* PdCu5 (space group P-62m), on the lattice of PdZn5: DFT (PBEsol) mean density of states in a window of roughly ±0.2 eV centred on E_F 0.383 states/eV per atom, Drude plasma energy ħω_p averaged over directions 6.846 eV, basal-plane Drude plasma energy ħω_p 7.008 eV, free-carrier plasma energy in the c direction 6.509 eV, directionally averaged resistivity–mean free path product 8.562 10⁻¹⁶ Ω m², product of resistivity and electron mean free path in the ab plane 8.147 10⁻¹⁶ Ω m²